Computed values

crystal  space group  theory  result
RbTl2GaF6  Fm-3m, #225  r²SCAN  theoretical density 6.20 g/cm^3; energy relative to competing phases 38 meV per atom; cohesive energy (E_coh) 3.86 eV/atom
monoclinic K2AgF4  -  r²SCAN  theoretical density 3.59 g/cm^3; energy relative to competing phases -10 meV per atom; cohesive energy (E_coh) 3.46 eV/atom
KNiRuO4  Pm, #6  r2SCAN+U  theoretical density 4.48 g/cm^3
BaPbTi2O6  P4mm, #99  r²SCAN  theoretical density 6.99 g/cm^3; energy relative to competing phases 14 meV per atom; cohesive energy (E_coh) 6.09 eV/atom